Zn₄P₂SbAs₅ [Cm] by HSE06 hybrid DFT (remark: doubtful: it includes the strain energy of another functional's geometry) → E_mix (ref. Zn₂PSb₃ and Zn₂PAs₃, both Cmc21) -3.382 meV/atom